{"compound": "SrAuZnGe2", "space_group": "I-4m2", "method": "r2SCAN", "wavelength (dip in reflectance) [nm]": 700, "reflectance (dip in reflectance) [%]": 43}
{"compound": "YPdGa", "space_group": "P-6m2", "method": "r2SCAN", "wavelength (dip in reflectance) [nm]": 400, "reflectance (dip in reflectance) [%]": 28}
{"compound": "MnCu3", "space_group": "Pm-3m, #221", "method": "r2SCAN", "wavelength (dip in reflectance) [nm]": 620, "reflectance (dip in reflectance) [%]": 47}
{"compound": "Ca2MgPd4Sb3", "space_group": "P-4m2, #115", "method": "r2SCAN", "wavelength (dip in reflectance) [nm]": 440, "reflectance (dip in reflectance) [%]": 34}
{"compound": "BaNd2Mn2O7", "space_group": "I4/mmm, #139", "method": "r2SCAN+U", "wavelength (dip in reflectance) [nm]": 560, "reflectance (dip in reflectance) [%]": 7}
{"compound": "RuAg2Zn5", "space_group": "I4/mmm, #139", "method": "r2SCAN", "wavelength (dip in reflectance) [nm]": 520, "reflectance (dip in reflectance) [%]": 44}
{"compound": "TiNi2Zn", "space_group": "P4/mmm, #123", "method": "r2SCAN", "wavelength (dip in reflectance) [nm]": 440, "reflectance (dip in reflectance) [%]": 47}
{"compound": "NaYPd6O8", "space_group": "Pm-3", "method": "r2SCAN", "wavelength (dip in reflectance) [nm]": 550, "reflectance (dip in reflectance) [%]": 30}
{"compound": "Ba3Pd4In4", "space_group": "I-43m", "method": "r2SCAN", "wavelength (dip in reflectance) [nm]": 600, "reflectance (dip in reflectance) [%]": 42}
{"compound": "YSc2AgO", "space_group": "P4/mmm, #123", "method": "r2SCAN", "wavelength (dip in reflectance) [nm]": 620, "reflectance (dip in reflectance) [%]": 47}
{"compound": "GdCoAl5", "space_group": "P4/mmm, #123", "method": "r2SCAN", "wavelength (dip in reflectance) [nm]": 610, "reflectance (dip in reflectance) [%]": 46}
{"compound": "PdAl2", "space_group": "Fm-3m", "method": "r2SCAN", "wavelength (dip in reflectance) [nm]": 420, "reflectance (dip in reflectance) [%]": 15}
{"compound": "Y6SnS5", "space_group": "C2/m, #12", "method": "r2SCAN", "wavelength (dip in reflectance) [nm]": 660, "reflectance (dip in reflectance) [%]": 26}
{"compound": "Zr3Pd4Ge2Si2", "space_group": "Immm", "method": "r2SCAN", "wavelength (dip in reflectance) [nm]": 560, "reflectance (dip in reflectance) [%]": 47}
{"compound": "Sc2PdGe2", "space_group": "P4/mbm, #127", "method": "r2SCAN", "wavelength (dip in reflectance) [nm]": 520, "reflectance (dip in reflectance) [%]": 44}
{"compound": "LaMg4Pd2", "space_group": "Cmmm", "method": "r2SCAN", "wavelength (dip in reflectance) [nm]": 400, "reflectance (dip in reflectance) [%]": 51}
{"compound": "La2Ag3InAl4", "space_group": "P-4m2, #115", "method": "r2SCAN", "wavelength (dip in reflectance) [nm]": 720, "reflectance (dip in reflectance) [%]": 50}
{"compound": "Mg5Zn4Ga", "space_group": "P4/mmm", "method": "r2SCAN", "wavelength (dip in reflectance) [nm]": 520, "reflectance (dip in reflectance) [%]": 70}
{"compound": "Cu2Al", "space_group": "P-3m1, #164", "method": "r2SCAN", "wavelength (dip in reflectance) [nm]": 630, "reflectance (dip in reflectance) [%]": 39}
{"compound": "Ti8Ga4CN3", "space_group": "P-3m1, #164", "method": "r2SCAN", "wavelength (dip in reflectance) [nm]": 700, "reflectance (dip in reflectance) [%]": 51}
{"compound": "LaMg2PtGe", "space_group": "I4mm, #107", "method": "r2SCAN", "wavelength (dip in reflectance) [nm]": 510, "reflectance (dip in reflectance) [%]": 50}
{"compound": "HfIrAl", "space_group": "Cmcm, #63", "method": "r2SCAN", "wavelength (dip in reflectance) [nm]": 420, "reflectance (dip in reflectance) [%]": 39}
{"compound": "Ta3CrAl2C2", "space_group": "P3m1", "method": "r2SCAN", "wavelength (dip in reflectance) [nm]": 480, "reflectance (dip in reflectance) [%]": 43}
{"compound": "V2AuC", "space_group": "R-3m, #166", "method": "r2SCAN", "wavelength (dip in reflectance) [nm]": 740, "reflectance (dip in reflectance) [%]": 56}